Q: What does HSE06+D3(BJ) give for Ti2S3Se (Pm) (remark: doubtful)?
A: The computed band gap Eg is 0.28 eV.

Q: What does PET-OMAD-S (machine-learned potential) give for Sc5Bi4Se (I4/m)?
A: The modulus of rigidity (Hill average) is 37.26 GPa, the Hill Young's modulus EH is 94.13 GPa, the second-order elastic constant C11 is 142.7 GPa, the second-order elastic constant C12 is 38.21 GPa, the second-order elastic constant C13 is 19.65 GPa and the second-order elastic constant C33 is 155.7 GPa.

Task: estimate the PET-OMat-S (machine-learned potential) result for In3Al3Ga4P4Sb6 (Cm, No. 8) (under an applied pressure of 3 GPa).
Answer: volume per atom 26.4 Å³/atom

Task: estimate the DFT-HSE06 result for AgBaBr6 (R-3m, No. 166) (remark: doubtful: it includes the strain energy of another functional's geometry).
Answer: formation energy from the elements -0.90 eV per atom